Within optB88-vdW//r2SCAN+rVV10, the reaction aniline → C6H6N* + H* (by C-H scission) on pristine Co(0001) (simulation cell cross-section 0.84 nm²) (remark: not checked against measurements) is found to have an E(adsorbed products) − E(separated reactants) of -1.00 eV.

Within RPBE//rev-vdW-DF2, CHNH* → HCN* + H* on the Si-terminated C54-TiSi2(111) surface (remark: not checked against measurements) is found to have a surface reaction energy ΔE, each adsorbate in its own cell of 0.53 eV.

the reaction Hacac* → acac* + H* on Ru/Si-terminated CsCl-type RuSi(110) (Hacac: acetylacetone (enol), acac: acetylacetonate) was studied in rev-vdW-DF2 (remark: not checked against measurements), where its surface reaction energy ΔE, each adsorbate in its own cell equals -0.11 eV.

The reaction C2H5* → H* + C2H4(g) (β-hydride elimination; the group's β H atom goes to the Si atom that bore the alkyl) at two neighbouring atoms of a step's edge (Si-C2H5 and Si-H) on otherwise H-covered 4H-SiC(000-1) with bilayer steps (2.62 nm² cell) was studied in rev-vdW-DF2//r2SCAN+rVV10 (remark: not checked against measurements), where its net reaction energy to the desorbed, separated products equals 1.09 eV, its ΔE_rxn (adsorbed products, before desorption) equals 0.95 eV and its desorption energy of the gaseous product equals 0.14 eV.

Within RPBE//rev-vdW-DF2, the reaction of adsorbed CpTiCl3 with adsorbed Al(CH3)2Cl to give adsorbed CpTiCl2 and Al(CH3)2Cl2 on Al3Ti(110) with Al termination (remark: this method puts whole depositions too far uphill; an adsorbate has partly split) is found to have a surface reaction energy ΔE, each adsorbate in its own cell of -0.81 eV.

The etch step H(g) → H (on its neighbour Si), with the surface's Si-Si parted (the first reaction of H• near the Ge-Si back bond of (*Si)2(*SiH)GeH; Ge in place of the reacting Si atom) on Si(100)-(2×1) passivated with one H per dimer atom (two per dimer) (1.18 nm^2 surface supercell) was studied in HSE06-D3(BJ)//r2SCAN+rVV10 (remark: not checked against measurements), where its reaction energy from the separated reactants to the product equals -0.96 eV.

the reaction Al(CH3CH(CH2)CH3)3F* → Al(CH3CH(CH2)CH3)3* + F* on Al-terminated RuAl(100) was studied in r2SCAN+rVV10//rev-vdW-DF2 (remark: this method puts whole depositions too far uphill), where its surface reaction energy ΔE, each adsorbate in its own cell equals 0.59 eV.

The reaction [S]* + AlCl3 → Cl* + [S]AlCl2* at a full inhibitor layer of butanethiol (bound by BuSH → C4H9* + S* + ½ H2; 2.7 per nm²) on pristine W(110) (simulation cell cross-section 1.48 nm²) was studied in rev-vdW-DF2//r2SCAN+rVV10 (remark: not checked against measurements), where its E(adsorbed products) − E(separated reactants) equals -0.70 eV and its overall energy change of reaction from isolated reactants to isolated products equals 3.85 eV.